Calculated properties

Within HISS+SOC, In$_3$Li (Pm$\bar{3}$m, No. 221) (fixed In$_3$Ga cell) (remark: doubtful: differences from other cells or methods may come from unequal k-meshes, smearings or other settings) is found to have a N(E) within ~0.2 eV of E$_F$ of 0.440 states/eV per atom and a mean Fermi speed of 10.55 10⁵ m/s.
IrRhHgGa (F-43m) was studied in PBEsol, where its N(E) within ~0.2 eV of E$_F$ equals 0.357 states/eV per atom, its mean Fermi speed equals 6.157 10⁵ m/s, its arithmetic mean of the Voigt and Reuss shear moduli equals 30.97 GPa, its Young's modulus E in the Hill approximation equals 88.54 GPa, its C11 equals 257.1 GPa and its C12 equals 185.1 GPa.
Within vdW-DF3-opt1, Si$_2$CGe (P3m1, No. 156) (+2.4% biaxial strain parallel to (0001), zero out-of-plane strain) is found to have a N(E) within ~0.2 eV of E$_F$ of 0.191 states/eV per atom, a mean Fermi speed of 4.168 10⁵ m/s, a total energy per atom referenced to zero strain of 12.34 meV atom⁻¹ and a direction-averaged in-plane stress σ$_{ip}$ (positive for tension) of 5.329 GPa.
Within vdW-DF2, HfTiSe$_4$ (P2/m, No. 10) (under 4 GPa) is found to have a N(E) within ~0.2 eV of E$_F$ of 0.229 states/eV per atom.
Ru$_5$Ge (P2/m, No. 10) (uniaxial [010] strain of +2%, laterally clamped) was studied in r²SCAN, where its N(E) within ~0.2 eV of E$_F$ equals 1.046 states/eV per atom, its total energy per atom referenced to zero strain equals 6.512 meV atom⁻¹ and its σ$_{uniaxial}$ (tensile > 0) equals 7.523 GPa.
TiVNi (I4mm, No. 107) (fixed TiNbNi cell) was studied in LDA, where its N(E) within ~0.2 eV of E$_F$ equals 1.073 states/eV per atom and its mean Fermi speed equals 2.144 10⁵ m/s.
ZrNbGaC (P6$_3$mc, No. 186) was studied in r²SCAN+SOC, where its N(E) within ~0.2 eV of E$_F$ equals 0.289 states/eV per atom.
Within r²SCAN, WMoSiGe3 (Cm) (+1% uniaxial strain along [100]) is found to have a N(E) within ~0.2 eV of E$_F$ of 0.154 states/eV per atom, a total energy per atom referenced to zero strain of 1.797 meV atom⁻¹ and a σ$_{uniaxial}$ (tensile > 0) of 3.811 GPa.